First-principles data

| formula | space group | method | calculated band gap [eV] |
|---|---|---|---|
| Sc2GeTe4 | C2/m | HSE06 | 0.80 |
| Hf2Cu2Sn | Cmmm, No. 65 | r2SCAN | 0.00 |